Relaxed structures from a DFT study of a free-standing 3.07 nm thick (100) film of CoSi (P213); 56 atomic layers, both faces Co/Si-terminated and cut 1.32 Å above the next Co/Si layer

They can include metastable forms, forms that only their symmetry keeps from distorting, and reference structures, such as a clean host or a free molecule. Many lattices were held, and may come from another functional.

A film (28 Co and 28 Si atoms), relaxed in PBEsol:
56
Lattice="4.3833 0 0 0 4.3833 0 0 0 44.9" pbc="T T F"
Si 3.59 3.781 7.534
Co 2.947 1.622 7.7
Si 1.433 2.852 8.753
Co 0.659 0.62 8.851
Si 2.882 0.675 9.707
Co 3.777 2.817 9.79
Co 1.555 3.719 11.003
Si 0.703 1.479 11.068
Co 2.83 1.545 11.944
Si 3.691 3.691 11.898
Co 0.637 0.632 13.218
Si 1.504 2.874 13.265
Si 2.877 0.684 14.088
Co 3.744 2.828 14.135
Co 1.552 3.742 15.413
Si 0.687 1.504 15.461
Co 2.831 1.553 16.327
Si 3.696 3.697 16.281
Co 0.639 0.639 17.607
Si 1.505 2.878 17.655
Si 2.879 0.687 18.474
Co 3.744 2.831 18.521
Si 0.686 1.505 19.848
Co 1.552 3.744 19.8
Co 2.831 1.553 20.714
Si 3.696 3.697 20.667
Co 0.64 0.639 21.993
Si 1.505 2.878 22.041
Si 2.878 0.687 22.859
Co 3.744 2.831 22.907
Si 0.687 1.505 24.233
Co 1.552 3.744 24.186
Co 2.831 1.552 25.1
Si 3.697 3.697 25.052
Co 0.639 0.639 26.379
Si 1.505 2.878 26.426
Si 2.878 0.687 27.245
Co 3.744 2.831 27.293
Si 0.687 1.505 28.619
Co 1.552 3.744 28.573
Si 3.697 3.695 29.439
Co 2.831 1.55 29.487
Co 0.639 0.636 30.765
Si 1.506 2.876 30.812
Si 2.879 0.682 31.635
Co 3.747 2.824 31.682
Si 0.692 1.5 33.002
Co 1.553 3.736 32.956
Si 3.68 3.671 33.832
Co 2.829 1.528 33.897
Co 0.606 0.626 35.11
Si 1.502 2.867 35.193
Co 3.724 2.812 36.049
Si 2.95 0.66 36.147
Co 1.437 3.813 37.2
Si 0.794 1.589 37.366

A film (28 Co and 28 Si atoms), relaxed in r2SCAN:
56
Lattice="4.3833 0 0 0 4.3833 0 0 0 44.9" pbc="T T F"
Si 3.58 3.799 7.539
Co 2.943 1.642 7.703
Si 1.432 2.862 8.756
Co 0.656 0.624 8.859
Si 2.878 0.675 9.708
Co 3.778 2.814 9.791
Co 1.555 3.72 11.006
Si 0.703 1.48 11.071
Co 2.831 1.542 11.946
Si 3.693 3.691 11.901
Co 0.64 0.628 13.219
Si 1.509 2.868 13.266
Si 2.879 0.678 14.089
Co 3.747 2.823 14.136
Co 1.554 3.738 15.413
Si 0.687 1.5 15.46
Co 2.832 1.549 16.327
Si 3.699 3.694 16.282
Co 0.639 0.636 17.606
Si 1.507 2.874 17.653
Si 2.877 0.684 18.474
Co 3.745 2.829 18.521
Si 0.685 1.505 19.846
Co 1.553 3.744 19.799
Co 2.83 1.553 20.714
Si 3.698 3.698 20.668
Co 0.639 0.639 21.993
Si 1.506 2.877 22.039
Si 2.877 0.685 22.861
Co 3.744 2.83 22.907
Si 0.686 1.506 24.232
Co 1.553 3.744 24.186
Co 2.831 1.552 25.101
Si 3.698 3.697 25.054
Co 0.639 0.637 26.379
Si 1.506 2.875 26.426
Si 2.877 0.683 27.247
Co 3.744 2.828 27.294
Si 0.684 1.502 28.618
Co 1.552 3.741 28.573
Si 3.696 3.692 29.44
Co 2.829 1.546 29.487
Co 0.636 0.631 30.764
Si 1.505 2.869 30.811
Si 2.875 0.676 31.634
Co 3.744 2.819 31.681
Si 0.691 1.5 32.999
Co 1.552 3.734 32.954
Si 3.681 3.672 33.829
Co 2.828 1.529 33.894
Co 0.605 0.623 35.109
Si 1.506 2.866 35.192
Co 3.727 2.816 36.041
Si 2.952 0.67 36.144
Co 1.441 3.834 37.197
Si 0.804 1.607 37.361

A film (28 Co and 28 Si atoms, net moment 5.3 μB), relaxed in r2SCAN:
56
Lattice="4.3833 0 0 0 4.3833 0 0 0 44.9" pbc="T T F"
Si 3.507 3.793 7.494
Co 2.954 1.609 7.649
Co 0.654 0.607 8.845
Si 1.448 2.854 8.763
Si 2.876 0.668 9.7
Co 3.788 2.82 9.809
Co 1.565 3.727 11.012
Si 0.707 1.484 11.067
Co 2.825 1.561 11.949
Si 3.703 3.703 11.909
Co 0.647 0.638 13.225
Si 1.511 2.876 13.284
Si 2.885 0.682 14.098
Co 3.75 2.828 14.141
Co 1.555 3.743 15.42
Si 0.686 1.504 15.469
Co 2.832 1.55 16.332
Si 3.699 3.695 16.29
Co 0.64 0.636 17.611
Si 1.507 2.873 17.66
Si 2.878 0.682 18.479
Co 3.744 2.828 18.524
Si 0.686 1.504 19.849
Co 1.552 3.742 19.802
Co 2.831 1.551 20.715
Si 3.698 3.696 20.67
Co 0.639 0.637 21.993
Si 1.506 2.875 22.04
Si 2.877 0.684 22.86
Co 3.744 2.829 22.907
Si 0.685 1.505 24.23
Co 1.552 3.743 24.185
Co 2.831 1.55 25.098
Si 3.698 3.696 25.051
Co 0.639 0.636 26.376
Si 1.505 2.874 26.421
Si 2.876 0.682 27.24
Co 3.743 2.828 27.289
Si 0.684 1.503 28.61
Co 1.551 3.742 28.568
Si 3.697 3.695 29.431
Co 2.828 1.551 29.48
Co 0.634 0.636 30.759
Si 1.499 2.874 30.802
Si 2.872 0.684 31.616
Co 3.736 2.83 31.675
Si 0.68 1.511 32.991
Co 1.559 3.753 32.951
Si 3.676 3.676 33.833
Co 2.819 1.535 33.888
Co 0.596 0.629 35.091
Si 1.507 2.859 35.2
Si 2.936 0.662 36.137
Co 3.73 2.798 36.055
Co 1.429 3.8 37.251
Si 0.876 1.602 37.406
